{"compound": "Cd3Hg2S2Te3", "space_group": "No. 8", "method": "MS1", "remark": "doubtful: it includes the strain energy of another functional's geometry", "heat of formation [eV/atom]": -0.4}